First-principles data

transition-state theory on PBE0-D3(BJ) gives the gas-phase reaction InCl2(StBu) → InCl2(SH) + Me2C=CH2 (remark: not checked against measurements) a lg(k∞/s⁻¹) at T = 200 °C of -6.9, a lg(k∞/s⁻¹) at T = 300 °C of -3.1 and a lg(k∞/s⁻¹) at T = 400 °C of -0.5. rev-vdW-DF2 predicts that the reaction iPr-dad* → 2 CH3CH(CH3)NCH* on Al/Ni-terminated NiAl(110) (iPr-dad: 1,4-diisopropyl-1,4-diazabutadiene) (remark: not checked against measurements) has a surface reaction energy ΔE, each adsorbate in its own cell of 0.06 eV.